Q: What does ωB97M-V//ωB97X-D3(BJ) give for the gas-phase reaction Ni(PH3)⁺ → Ni + PH3⁺ (remark: not checked against measurements; unsure, as CCSD(T) disagrees; the double hybrid and the other functionals disagree)?
A: The dissociation energy at 0 K is 4.68 eV.

Task: estimate the CCSD(T)//ωB97X-D3(BJ) result for TeOF2⁺ formation from gas-phase TeO2F2 (e⁻ + TeO2F2 → TeOF2⁺ + O + 2e⁻) (remark: not checked against measurements).
Answer: thermochemical threshold energy at 0 K 13.17 eV

Task: estimate the r2SCAN on r2SCAN+rVV10 geometries result for a free-standing (011)-oriented film of polar orthorhombic HfO2 (Pmn21, 5 cation layers thick) (indexed on a 3.4 × 5.1 × 3.8 Å cell, in-plane lattice relaxed, with areas as cut, bare, faces named by its polarization as cut) (remark: not checked against measurements; the film left that phase as it relaxed, and what it became depends on the search).
Answer: excess energy per surface area (mean of both faces, relative to the crystal) 0.789 J/m², energy relative to the bulk monoclinic (P21/c) phase 338.9 meV per cation and vacuum level at the polarization's positive face minus that at its negative face 0.00 eV

Q: What does HSE06-D3(BJ)//r2SCAN+rVV10 give for the reaction [C5HF6O2]* + MoCl5 → Cl* + [C5HF6O2]MoCl4 at a full inhibitor layer of hexafluoroacetylacetone (enol) (bound by Hhfac + NH2* → C5HO2F6* + NH3; 1.7 per nm²) on a-Si3N4 with 4.3 NH2/nm² and 4.3 NH/nm² (A = 1.16 nm² per cell) (remark: not checked against measurements; a higher saddle may lie on the way; its edge-sharing tetrahedra may be unusually reactive; one patch of a glass that a learned potential made; the slab has a lower form)?
A: The transition-state energy (relative to the separated reactants) is 1.94 eV.